Crystal	Space group	Case	experiment	Functional	Result
Sc-Ti-Ir compound ScTiIr₂	No. 123	-	-	PET-OMat-S (machine-learned potential)	elastic constant C44 71.35 GPa; Poisson's ratio (Hill average) 0.313; longitudinal speed of sound in a polycrystal 4.758 km/s; transverse speed of sound in a polycrystal 2.481 km/s; elastic Debye temperature 327.3 K
Bi2S3	R-3c	-	Bi2S3 (Pnma): density = 6.7 g/cm³	DFT-PBEsol	lattice constant a 7.122 Å; lattice constant c 18.56 Å; density 6.283 g/cm³; mean distance to the nearest neighbour 2.786 Å
niobium silver germanide NbAgGe₂	No. 129	-	-	hybrid DFT (HSE06)	energy of formation -0.2 eV/atom
copper titanium oxide Cu₂TiO₄	No. 227	-	-	WC	density of states within about 0.4 eV of the Fermi level 0.675 states/eV per atom; spin polarisation near the Fermi level -71.70 %; largest spin moment on one atom 0.609 μB
Ni-Pd-Al compound Ni₅PdAl₂	No. 139	-	-	SCAN+rVV10	net moment 0.2 μB/atom
La-Ir-Co-Ni compound La₁₈Ir₃CoNi₂	No. 2	-	-	SOGGA	density of states within about 0.4 eV of the Fermi level 1.278 states/eV per atom
SnGe₂SSe₅	No. 8	+2.4% biaxial (001) strain at constant perpendicular cell length	-	HSE06+D3	mean distance to the nearest neighbour 2.531 Å; shortest distance from Se to its first shell of neighbours 2.553 Å; longest distance from Se to its first shell of neighbours 2.715 Å
C₁₄H₄S₁₂	No. 2	-	-	DD-r2SCANH	calculated smallest direct gap 2.722 eV